## Zr$_2$CSn MAX phase, neutral Sn vacancy defect, vs. pure elements, 32 atoms/cell
DFT (PBEsol) results
energy of formation: 2.66 eV

## D03 Ta$_3$W (Fm-3m)
DFT (PBEsol) results
cell volume per atom: 17.1 Å3/atom

## P$_4$Te$_3$ (R-3m), neutral Te-on-P antisite defect (3-fold site), 28-atom cell, Te-rich growth conditions
PBE+D3(BJ) results
energy of formation: 0.42 eV

## GaAl2Sb2As (Imm2), (100) surface, 8.6 Å film
HSE06@PBE results
calculated band gap: 1.52 eV

## NiAs-type MoN (P63/mmc), (10-10) surface, 7.5 Å film
DFT (PBE) results
workfunction: 3.71 eV
lab value: MoN (phase not stated): work function = 5.33 eV (capacitor top electrode material)

## WMoS$_3$Se (Cm), 2D sheet, 1L
rev-vdW-DF2 results
harmonic mean of the directional hole effective masses: 0.530 m0

## CsCl-type FeAl, (110) facet, film 10.1 angstroms in thickness
DFT (PBEsol) results
workfunction: 4.66 eV

## MgCdZn$_2$O$_4$ (I4/mmm)
PBE+D3 results
cell volume per atom: 10.8 Å3/atom